When a neutral O vacancy (next to 1 Cd and 3 In) in MgCdIn4O8 in F-43m (28-atom cell) is calculated with HSE03, the calculated maximum gap around the Fermi energy is 1.136 eV and the calculated energy gap between occupied and unoccupied states is 1.136 eV.

We ran optB86b-vdW on a neutral interstitial F atom (F_i) in Ge3N4 in I-43d, cubic (N-rich limit, 28-atom supercell) (remark: doubtful: it includes the strain energy of another functional's geometry) and found that its defect formation energy is 0.59 eV.

When Ga5P4As in Cm is calculated with PBE, the a is 13.02 Å, the b-axis lattice constant is 3.926 Å, the unit-cell edge length c is 9.619 Å, the crystal density is 4.247 g/cc, the mean nearest-neighbour distance is 2.392 Å and the conventional unit-cell parameter β is 119.5 degrees.

When a Ru dopant on a Fe site (Ru_Fe) in L12 Pt3Fe (25% Ru substitution) is calculated with PBE+rVV10L (remark: not the ground state; doubtful), the DOS within ~0.4 eV of EF is 1.089 states/eV per atom, the near-EF spin polarization is -19.46 %, the net spin magnetisation per cell is 10.05 μB and the largest local spin magnetic moment μ_spin is 3.184 μB.

When the (010) surface of InGaSb2 in Cm (8.6 Å film) is calculated with LDA (remark: doubtful: it includes the strain energy of another functional's geometry), the γ_surf is 0.51 J m⁻².

We ran PBE+D4 on Ga5AlAs6 in P3m1, trigonal and found that its calculated maximum gap around the Fermi energy is 0.523 eV and its calculated energy gap between occupied and unoccupied states is 0.523 eV.

When Zr substituting for Sc in ScHf3 in P63/mmc (1 in 6) is calculated with PBE, the DOS within ~0.4 eV of EF is 0.903 states/eV per atom.

When a neutral Bi monovacancy (V_Bi) (4-fold site) in BaPd2SbBi in Pmm2, orthorhombic (30-atom supercell, elemental reference states) is calculated with PET-OMat-S (machine-learned potential), the defect formation energy is 1.20 eV.

When CsRbAgInCl6 in F-43m, cubic is calculated with revPBE, the G_VRH is 8.03 GPa, the VRH-averaged elastic modulus E is 21.44 GPa, the frequency of the highest optical mode at Γ in the computed cell is 246.7 1/cm, the Poisson's ratio (Voigt–Reuss–Hill average) is 0.335, the speed of sound (longitudinal, polycrystalline) is 3.087 km s⁻¹ and the S-wave velocity of the polycrystalline material is 1.538 km s⁻¹.

When Nb2W3 in Fmmm is calculated with PET-MAD-S 1.6 (machine-learned potential), the formation energy per atom is -0.04 eV per atom.

We ran r²SCAN on IrPd2NiGe2(010) surface in P2_1/m, monoclinic (d_slab = 5.7 Å) and found that its WF is 4.87 eV.

We ran PBEsol on Ge4Si(100) surface in C2/m, monoclinic (11.5 Å film with H-terminated surfaces) and found that its z_max − z_min of the non-H nuclei in the slab is 10.27 Å and its smallest separation between two non-hydrogen atoms is 2.387 Å.